Ga2O3 in the amorphous phase, O atom (bonded to 3 Ga; 2.38 Å from the defect) at interstitial H (charge -1; as H on metal; nearest metals Ga at 1.6 Å, Ga at 1.8 Å, Ga at 2.8 Å, Ga at 2.9 Å and Ga at 3.0 Å) | HSE06 on r2SCAN geometries (remark: such values missed their lab check; a learned potential made the glass; usually not the lowest form at this charge) | nuclear quadrupole coupling constant C_Q of ¹⁷O 5.49 MHz